At the transition-state theory on r²SCAN+rVV10 (no better than guessing on published processes) level, the initial uptake of MoCl5 with no inhibitor on bare Mo(110) versus hydroxylated rutile SnO2(110), with 4.7 terminal OH and 4.7 bridging OH per nm² (precursor at 10 Pa) (remark: this method missed its lab check on sticking probabilities; first steps on ideal surfaces, not a film's selectivity; this approach missed its lab check on selectivity; uptake on Mo(110) may be too high) shows a base-10 logarithm of the uptake rate on Mo(110) relative to SnO2 at 250 °C of 0.0, a base-10 logarithm of the uptake rate on Mo(110) relative to SnO2 at 400 °C of 0.0 and a base-10 logarithm of the uptake rate on Mo(110) relative to SnO2 at 550 °C of 0.0.